Calculated properties

r²SCAN run on La3O3Se [No. 12] finished: theoretical minimum direct energy gap = 0.98 eV
r²SCAN run on Ag18RhN6Se5O18 [No. 1] finished: magnetization M = 0.00 μB/atom
r²SCAN run on V5Ge3B [No. 193] finished: atomic volume = 12.7 Å³ per atom
HSE06 run on Mg31NbC48 [No. 8] finished: theoretical E_g = 1.28 eV
r²SCAN run on (10-14)-oriented Mo6Co7 surface [No. 166] finished: specific surface energy = 2.96 J m-2
HSE06 run on Na2Gd2Sb2Se9 [No. 12] finished: theoretical E_g = 1.16 eV
r2SCAN+U run on CaV4O9 [No. 85] finished: shear modulus μ = 47 GPa, Young's modulus = 113 GPa
r²SCAN run on ZrFe2Si2 [No. 139] finished: atomic volume = 14.3 Å³ per atom
r²SCAN run on (110)-oriented Fe8Co surface [No. 139] (remark: on the Fe side of (110), next to Fe) finished: r2SCAN E_act for H2O_ads dissociation = 0.42 eV, r2SCAN energy of H2O fragments coadsorbed on neighboring sites = -2.11 eV, r2SCAN transition-state energy for H2O dissociation = -0.089 eV
r2SCAN+DMFT at 600 K with a fixed double counting, paramagnetic run on Fe7Ni3 [C2/m], double counting: fixed, kelvin: 600 finished: DMFT spectral gap in the paramagnetic state = 0.0 eV
r²SCAN run on ZnRuO4 [No. 13] finished: mass density = 6.01 g cm⁻³, energy relative to competing phases = 45 meV per atom, atomisation energy per atom = 4.31 eV/atom
HSE06 run on magnesium chromate(VI) (MgCrO4) [No. 63] finished: theoretical minimum direct energy gap = 3.87 eV